Calculated properties

[DFT (r2SCAN)] glassy B12Co5Fe83 (remark: a learned potential made the glass): harmonic heat capacity (500 K) = 0.472 J/(g K), harmonic heat capacity (600 K) = 0.479 J/(g K)
[r2SCAN+rVV10] As19S44Se37 glass (remark: a learned potential made the glass): harmonic heat capacity (500 K) = 0.419 J/(g K), harmonic heat capacity (600 K) = 0.423 J/(g K)
[r2SCAN+rVV10] amorphous Al38Hf36La26 oxide (remark: a learned potential made the glass): harmonic heat capacity (500 K) = 0.428 J/(g K), harmonic heat capacity (600 K) = 0.444 J/(g K)
[r2SCAN+rVV10] Ge26Se69Si5 glass (remark: a learned potential made the glass): harmonic heat capacity (500 K) = 0.325 J/(g K), harmonic heat capacity (600 K) = 0.328 J/(g K)
[r2SCAN+rVV10] Y0.43Zr0.43Hf0.14O1.785 glass (remark: a learned potential made the glass): harmonic heat capacity (100 K) = 0.168 J/(g K), harmonic heat capacity (150 K) = 0.259 J/(g K), harmonic heat capacity (200 K) = 0.329 J/(g K), harmonic heat capacity (250 K) = 0.378 J/(g K), harmonic heat capacity (300 K) = 0.413 J/(g K), harmonic heat capacity (400 K) = 0.456 J/(g K)
[r2SCAN+rVV10] Zn0.6Al0.4O1.2 glass (remark: a learned potential made the glass): harmonic heat capacity (100 K) = 0.243 J/(g K), harmonic heat capacity (150 K) = 0.359 J/(g K), harmonic heat capacity (200 K) = 0.453 J/(g K), harmonic heat capacity (250 K) = 0.525 J/(g K), harmonic heat capacity (300 K) = 0.580 J/(g K), harmonic heat capacity (400 K) = 0.653 J/(g K)
[r2SCAN+rVV10] La0.5Hf0.4Pb0.1O1.65 glass (remark: a learned potential made the glass): harmonic heat capacity (100 K) = 0.143 J/(g K), harmonic heat capacity (150 K) = 0.200 J/(g K), harmonic heat capacity (200 K) = 0.241 J/(g K), harmonic heat capacity (250 K) = 0.269 J/(g K), harmonic heat capacity (300 K) = 0.288 J/(g K), harmonic heat capacity (400 K) = 0.312 J/(g K)
[r2SCAN+rVV10] Al0.65Zr0.24Si0.11O1.675 glass (remark: a learned potential made the glass): harmonic heat capacity (100 K) = 0.208 J/(g K), harmonic heat capacity (150 K) = 0.348 J/(g K), harmonic heat capacity (200 K) = 0.468 J/(g K), harmonic heat capacity (250 K) = 0.564 J/(g K), harmonic heat capacity (300 K) = 0.640 J/(g K), harmonic heat capacity (400 K) = 0.744 J/(g K)
[r2SCAN+rVV10] Si0.8Al0.2O1.9 glass (remark: a learned potential made the glass): harmonic heat capacity (100 K) = 0.260 J/(g K), harmonic heat capacity (150 K) = 0.414 J/(g K), harmonic heat capacity (200 K) = 0.544 J/(g K), harmonic heat capacity (250 K) = 0.653 J/(g K), harmonic heat capacity (300 K) = 0.744 J/(g K), harmonic heat capacity (400 K) = 0.883 J/(g K)
[r2SCAN+rVV10] As11Ge5Se84 glass (remark: a learned potential made the glass): harmonic heat capacity (500 K) = 0.313 J/(g K), harmonic heat capacity (600 K) = 0.315 J/(g K)
[r2SCAN+rVV10] Sb57Se15Te28 glass (remark: a learned potential made the glass): harmonic heat capacity (100 K) = 0.176 J/(g K), harmonic heat capacity (150 K) = 0.195 J/(g K), harmonic heat capacity (200 K) = 0.202 J/(g K), harmonic heat capacity (250 K) = 0.206 J/(g K), harmonic heat capacity (300 K) = 0.208 J/(g K), harmonic heat capacity (400 K) = 0.210 J/(g K)
[DFT (r2SCAN)] amorphous W51Y20Pd17Al12 (remark: a learned potential made the glass; the alloy has partly unmixed): harmonic heat capacity (100 K) = 0.132 J/(g K), harmonic heat capacity (150 K) = 0.158 J/(g K), harmonic heat capacity (200 K) = 0.169 J/(g K), harmonic heat capacity (250 K) = 0.175 J/(g K), harmonic heat capacity (300 K) = 0.179 J/(g K), harmonic heat capacity (400 K) = 0.183 J/(g K)
[DFT (r2SCAN)] glassy B14Co66Fe20 (remark: a learned potential made the glass): harmonic heat capacity (500 K) = 0.460 J/(g K), harmonic heat capacity (600 K) = 0.467 J/(g K)
[r2SCAN+rVV10] H-N-B-Si glass (30 at.% N, 20 at.% B and 10 at.% Si, balance H, density 2.261 g/cm³) (remark: a learned potential made the glass): harmonic heat capacity (100 K) = 0.215 J/(g K), harmonic heat capacity (150 K) = 0.400 J/(g K), harmonic heat capacity (200 K) = 0.590 J/(g K), harmonic heat capacity (250 K) = 0.780 J/(g K), harmonic heat capacity (300 K) = 0.959 J/(g K), harmonic heat capacity (400 K) = 1.27 J/(g K)
[DFT (r2SCAN)] glassy Co17Ti59Zr24 (remark: a learned potential made the glass): harmonic heat capacity (100 K) = 0.263 J/(g K), harmonic heat capacity (150 K) = 0.332 J/(g K), harmonic heat capacity (200 K) = 0.364 J/(g K), harmonic heat capacity (250 K) = 0.381 J/(g K), harmonic heat capacity (300 K) = 0.391 J/(g K), harmonic heat capacity (400 K) = 0.401 J/(g K)
[r2SCAN+rVV10] Ge39Se54Te7 glass (remark: a learned potential made the glass): harmonic heat capacity (500 K) = 0.306 J/(g K), harmonic heat capacity (600 K) = 0.308 J/(g K)